Computed values

rhombohedral CdPbSSe (R3m) by PET-MAD-S 1.6 (machine-learned potential) → V/N 24.6 Å3/atom